{"compound": "Mg–vacancy pair in polar HfO2 (four-coordinated vacancy site, Δμ(O) = −4.5 eV)", "method": "VASP (PBEsol, Makov-Payne)", "trap depth of the first electron [eV]": 1.32, "defect correlation energy U [eV]": 0.242}
{"compound": "four-coordinate vacancy next to Sn in ZrO2 (Δμ(O) = −2 eV)", "method": "VASP (PBEsol, Makov-Payne)", "trap depth of the first electron [eV]": 1.50, "first-electron lattice relaxation energy E_rel [eV]": 1.39, "defect correlation energy U [eV]": -0.616}